Calculated properties

[SevenNet-l3i5 (machine-learned potential)] Sr2ScO3F (No. 129), neutral Sr vacancy (5-fold site), 28 atoms per supercell, pure elements as reference: formation enthalpy = 7.8 eV
[HSE12] Nb5CrMn4 (110) surface (No. 123), 8.6 Å thick layer (remark: doubtful: it includes the strain energy of another functional's geometry): E_surf = 0.8 J/m^2
[vdW-DF3-opt1] Mo4C3Si (Pmm2), neutral N interstitial, 32-atom cell, from the pure elements (remark: doubtful: it includes the strain energy of another functional's geometry): formation enthalpy = 1.4 eV
[GGA-PBEsol] rock-salt CdS (Fm-3m), Cr substituting for Cd, 1 in 27 (remark: doubtful: the moment doesn't fit the electron count, so bands are partly filled on this k-mesh): net spin magnetisation per cell = 3.071 μB, maximum local spin moment = 2.885 μB